DFT results

According to DD-r2SCANH, YGaCl₆ (space group R3̄) (on the lattice of BiGaCl6) has a calculated smallest direct gap of 5.788 eV.

According to DD-r2SCANH, ordered Ga₀.₂₅Al₀.₇₅P₀.₅Sb₀.₅ (space group Cm) (+2% biaxial strain in the (001) plane) has a calculated smallest direct gap of 1.063 eV.

According to B3LYP, YAlCl6 (space group C2) (+1% biaxial strain in the (001) plane) has a calculated smallest direct gap of 6.225 eV.

According to HSE06, KLiCrO4 (space group I-4) (+2% biaxial strain in the (001) plane) has a calculated smallest direct gap of 4.694 eV, an energy relative to the unstrained cell of 1.254 meV/atom and a mean in-plane stress, positive in tension of 0.657 GPa.

According to HSE06+D3, ordered Ga₀.₅Al₀.₅Te₀.₃₇₅Se₀.₁₂₅S₀.₅ (space group P3m1) has a calculated smallest direct gap of 1.792 eV.

At the GW (G0W0 from r2SCAN) level, SbS₂ (space group C2/m) (-1.5% biaxial strain in the (001) plane) shows a calculated smallest direct gap of 2.124 eV.

At the Hartree-Fock level, CaPdO₃ (space group P6₃mc) (on the lattice of CaNiO3) shows a calculated smallest direct gap of 11.97 eV.

At the HSE06+D3(BJ) level, 1T-hafnium disulphide (space group P3̄m1) shows a calculated smallest direct gap of 2.783 eV.

According to r²SCAN, K₃MgZn₂P₃O₁₂ (space group C2) has a calculated smallest direct gap of 4.938 eV.

According to N12-SX, SbPOCl₈ (space group Pnma) (at 0.5 GPa) has a calculated smallest direct gap of 3.336 eV.

At the mTASK level, SrPdBr₆ (space group R3̄) (+2% uniaxial strain along [1-100], other dimensions held) shows a calculated smallest direct gap of 1.528 eV.

According to SOGGA11-X, LiAgSiSSe2 (space group P21) has a calculated smallest direct gap of 4.960 eV and a median energy of the optical transitions of 8.915 eV.

At the HSE06 level, YGaO₃ (space group Pm3̄m) shows a calculated smallest direct gap of 5.017 eV and a hole mass (harmonic mean over directions) of 0.779 m_e.

At the HSE06 level, ordered Mg₀.₂₅Zn₀.₇₅S₀.₂₅Te₀.₇₅ (space group Amm2) shows a calculated smallest direct gap of 1.406 eV and a hole mass (harmonic mean over directions) of 0.327 m_e.

At the HSE06 level, TlCaSbBr₆ (space group P312) shows a calculated smallest direct gap of 3.614 eV and a hole mass (harmonic mean over directions) of 1.309 m_e.

According to HSE06, ordered In₀.₅Ga₀.₅P₀.₅As₀.₅ (space group Pmm2) (-0.8% biaxial strain in the (001) plane) has a calculated smallest direct gap of 1.162 eV, an energy relative to the unstrained cell of 1.104 meV/atom and a mean in-plane stress, positive in tension of -0.963 GPa.